Simulation summary

## Na2AgAuTe2 in P-6m2, (11-20) surface, 7.0 Å film
r2SCAN results
ionization potential: 5.2 eV